DFT results

DFT-HSE06 run on potassium manganese telluride (K₂MnTe₂) (No. 72) finished: maximum local spin moment = 4.454 μ_B
DFT-PBEsol run on Rb2Zr3OF12 (R-3m), neutral Rb vacancy (site 3 of 3), 36-atom cell finished: maximum local spin moment = 0.363 μ_B
DFT (LDA) run on barium nickel tungstate (No. 225) finished: maximum local spin moment = 1.576 μ_B [lab value: ordered moment 2.3 μB (perovskite, for Ni, neutron diffraction)]
DFT (LDA) run on barium strontium cobalt oxide (Ba₂SrCo₃O₆) (No. 5) finished: maximum local spin moment = 2.135 μ_B, enthalpy of mixing ΔH_mix from the P3121 end members BaCoO₂ and SrCoO₂ = -1.051 meV atom⁻¹
rSCAN run on Ga2AlP3 (P3m1), neutral Ga vacancy (site 1 of 2), 24-atom cell finished: maximum local spin moment = 0.224 μ_B
DFT-PBEsol run on CsRbMnF6 (F-43m) finished: maximum local spin moment = 2.697 μ_B
DFT-r2SCAN run on tantalum niobium chromium nitride (Ta₃Nb₂CrN₆) (No. 143) (remark: doubtful) finished: maximum local spin moment = 2.030 μ_B
DFT-PBE run on Al4P3As (P-4m2), neutral P vacancy (site 2 of 2), under +1.5% of biaxial strain in the (001) plane, 32-atom cell finished: maximum local spin moment = 0.050 μ_B
DFT-PBEsol run on CrGaO3 (R32) finished: maximum local spin moment = 2.646 μ_B
revPBE run on CrCl3, sheet finished: maximum local spin moment = 2.740 μ_B
RPBE run on ZB gallium(III) arsenide, neutral As self-interstitial, 32-atom cell finished: maximum local spin moment = 0.233 μ_B
DFT-PBE run on bct carbon (No. 139), neutral lattice vacancy, 32-atom cell finished: maximum local spin moment = 0.316 μ_B